rhombohedral RbLuO<sub>2</sub> (R-3m, #166)
functional: r2SCAN
hydrogenic donor binding energy: 66.16 meV
effective donor Bohr radius a<sub>D</sub>: 7.8 Å
total (electronic + ionic) dielectric constant ε<sub>0</sub> for screening of a point charge: 14.0